DFT results

Crystal & System & Method & Remark & E$_{bind}$ (> 0 if bound) relative to interstitial F 6.3 Å into amorphous InGaZnO$_{4}$, E$_{F}$ at CBM (a-InGaZnO$_{4}$) [eV] \\
\hline
O-deficient site (V_O) with added F close to the a-Al$_{2}$O$_{3}$/a-InGaZnO$_{4}$ interface & 0.7 Å into the amorphous InGaZnO4 from interface 2 & HSE & one site in one model; a lower structure may be missing; includes a wider rearrangement of the stack; not checked against measurements & 2.30 \\